Computed values

- c-N$_4$Zr$_3$ in I$\bar{4}$3d, neutral F interstitial, Zr-rich case, periodic cell with 28 atoms: rSCAN (remark: doubtful: it includes the strain energy of another functional's geometry) defect formation energy 0.9 eV
- FeH$_6$Mg$_2$ in Fm$\bar{3}$m, neutral H vacancy defect, 36 atoms per supercell: DFT (PBEsol) net spin moment of the cell 1 μB, largest spin moment on one atom 0.490 μB
- Si5C7 in Pmm2, neutral Si vacancy (site 2 of 5), 48-atom cell: r²SCAN+D3(BJ) density of states within about 0.4 eV of the Fermi level 0.016 states/eV per atom
- RhTi$_3$ in Cmcm, (0 0 1) surface plane, 17.5 Å thin film: rVV10 work function 4.4 eV